compound  space group  system  method  remark  result
gas-phase ion-pair formation e⁻ + GaMe(NHtBu) → GaMe⁺ + NHtBu⁻ + e⁻  -  -  ωB97M-V//ωB97X-D3(BJ)  not checked against measurements  E$_{th}$ (thermochemical, 0 K) 8.87 eV
α-quartz SiO2  P3221  C on Si's site next to interstitial Na, charge +1, atom: C with 4 O at 1.36 to 1.43 Å, part of the defect  r2SCAN ΔSCF  such values missed their lab check  C 1s XPS chemical shift vs. C on the Si site (q = 0) 1.02 eV; initial-state C 1s binding-energy shift with respect to the C_Si defect with charge 0 1.05 eV; final-state contribution to the C 1s core-level shift relative to C on the Si site in charge state 0 -0.03 eV
a-HfO$_{2}$ slab with 6.7 surface OH per nm²  -  reaction [C2H5O]* + HfCl4 → Cl* + [C2H5O]HfCl3 at a full inhibitor layer of ethanol (bound by EtOH + OH* → C2H5O* + H2O; 5.9 per nm²), in-plane cell area 1.19 nm², pressure of the gas 10 Pa  transition-state theory on optB88-vdW//r2SCAN+rVV10  not checked against measurements; from a constrained structure, not a true saddle; in the adsorbed product the ligand only bridges to the surface; one patch of a glass that a learned potential made; the top may be a constrained point on the way into the layer; with estimated vibrations  log10 of the site-normalized net reaction rate in s⁻¹ at 150 °C, with competing channels neglected -0.7; log10 of the site-normalized net reaction rate in s⁻¹ at 250 °C, with competing channels neglected -0.7; log10 of the site-normalized net reaction rate in s⁻¹ at 350 °C, with competing channels neglected -0.6
surface reaction MoF$_{6}$(a) → MoF$_{5}$(a) + F(a) on the Si termination of tetragonal MoSi$_{2}$(112) in the presence of 9.7 preadsorbed F atoms per nm²  -  surface cell area 1.24 nm²  harmonic transition-state theory on r2SCAN+rVV10//rev-vdW-DF2  the same calculation in rev-vdW-DF2 missed its lab check on clean surfaces' barriers; the surface itself rearranges; the layer rearranges into a higher form than its reference, and a lower one may exist; an adsorbed state may be short-lived; the barrier may be too high, as the path starts above the reactants' lowest state; may include a further rebuilding of the surface  200 °C forward rate constant, log10(k/s⁻¹) 9.8; 300 °C forward rate constant, log10(k/s⁻¹) 10.3; 400 °C forward rate constant, log10(k/s⁻¹) 10.7
bare (100)-oriented silicon surface with asymmetric dimers in a primitive (2×2) pattern  -  surface Si atom (bonded to 3 Si, and to O of the adsorbate; 0.4 Å below the adsorbate-free surface's top heavy atom) beside intact adsorbed CO2, areal coverage of 0.85 per square nanometer  r2SCAN on r2SCAN+rVV10 geometries  -  net Bader charge of the silicon atom in the ground state 0.53 e; Bader charge on Si in the core-hole state, including the charge of the hole -0.38 e
wurtzite GaN  P63mc  Zn on Ga's site next to interstitial H, charge 0  DFT-r2SCAN  such values missed their lab check  initial-state N 1s core-level binding energy shift relative to the pristine crystal for an atom 1.9 Å from the defect center 0.48 eV; average change in nitrogen 1s binding energy from its perfect-crystal value for 3 atoms 2.2 Å from the defect center (initial-state approximation) -0.27 eV; initial-state N 1s core-level binding energy shift relative to the pristine crystal for an atom 3.5 Å from the defect center 0.12 eV
clean Ru(0001)  -  C atom (bonded to 3 H and Al, and to Ru of the surface; one of 2 alike) of intact adsorbed AlMe2Cl, areal coverage of 0.99 per square nanometer  RPBE ΔSCF on r2SCAN+rVV10 geometries  its lab check passed, but had no case like this; at best metastable, as a reacted form is lower  E$_{B}$(C 1s) (E$_{F}$ = 0, calibrated to one experimental line) 283.44 eV
β-Si$_{3}$N$_{4}$  -  N-site vacancy, N site with Si coordination number 3 and average bond distance 1.73 Å, supercell moment 0 μB for charge +1, 1 μB for charge 0  HISS  -  offset ΔQ of the potential energy curve minima for charge states +1 and 0 2.41 amu^½ Å; maximum displacement of any atom between the q = +1 and q = 0 geometries 0.22 Å
one Sb adatom on free-standing monolayer h-BN with a tetravacancy (one N and its three neighbours removed) with O substituted at all 6 rim sites  -  adatom at its binding site  r2SCAN+rVV10  this method missed its lab check  vertical distance from the sheet midplane 2.68 Å
amorphous InGaZnO4 of low density (5.24 g/cm³)  -  O atom (bonded to 2 Ga and 1 Zn; 3.86 Å from the defect) at an O vacancy holding two H (charge +2; as one H on metal and a hydroxyl; the missing O was bonded to 2 Ga and 1 Zn; nearest metals Ga at 1.8 Å, Zn at 2.0 Å, Ga at 2.7 Å, Zn at 3.1 Å and Zn at 3.6 Å)  HSE06 on r2SCAN geometries  such values missed their lab check; a learned potential made the glass  NQCC C_Q for ¹⁷O 5.42 MHz
gas-phase reaction BiMe2(SMe) → BiMe2 + SMe  -  -  PBE0-D3(BJ)  not checked against measurements  ΔH$_{diss}$(298 K) of the bond 223.3 kJ/mol; reaction entropy at 298 K and 1 bar 162 J/(mol K)
Si-Si scission by F⁻(aq) (Si model cluster: Si(OH)$_{3}$-SiH$_{3}$)  -  explicit solvation by 6 further H2O, 1 mol dm⁻³ etchant, by an associative mechanism  PBE0-D3(BJ)/SMD//B3LYP-D4  this method missed its lab check  Gibbs free energy change from the separated reactants to the product complex at 25 °C -80.8 kJ/mol
the gas-phase reaction W(CO)5(SMe2) → W(CO)4(SMe2) + CO  -  -  a collision-limit estimate on PBE0-D3(BJ)  not checked against measurements  maximum possible log10 k∞ at 200 °C, k∞ in s⁻¹ -2.3; maximum possible log10 k∞ at 300 °C, k∞ in s⁻¹ 1.2; maximum possible log10 k∞ at 400 °C, k∞ in s⁻¹ 3.7
HgTaS$_{2}$  No. 166  geometry optimized at the r²SCAN level  LAK + Boltzmann transport with a constant mean free path  the same calculation in r2SCAN missed its lab check; without dispersion, so weakly bound layers or chains may lie too far apart; the lattice has imaginary phonons at 295 K in one or more functionals; so anisotropic that a polycrystal's value can lie far from the mean  295 K ordinary Hall coeff. (low field, B along a, − for electrons, + for holes) -2.27 ×10⁻¹⁰ m³/C; weak-field ordinary Hall constant at 295 K for a c-axis field (positive if hole-like) -3.74 ×10⁻¹⁰ m³/C; direction-averaged initial slope dρ_H/dB of the ordinary Hall resistivity at 295 K (negative if electron-like) -2.76 ×10⁻¹⁰ m³/C
AlN  No. 186  ordered alloy with scandium at a site fraction x = 1/4 on the aluminum sublattice, wurtzite, charge-neutral Al$_{3}$ScN$_{4}$ cell, space group P3m1, Sc occupying entire (0001) planes, (10$\bar{1}$0)[$\bar{1}$2$\bar{1}$0] shear with all other stress components relaxed  RPBE  -  Cauchy shear stress at 21% shear strain 12.9 GPa; Cauchy shear stress at 22.8% shear strain 12.8 GPa; Cauchy shear stress at 24.5% shear strain 12.4 GPa
gas-phase dissociative electron attachment e⁻ + SiF2(OMe) → SiF2 + OCH3⁻  -  -  ωB97M-V//ωB97X-D3(BJ)  not checked against measurements  E$_{th}$ (thermochemical, 0 K) 1.15 eV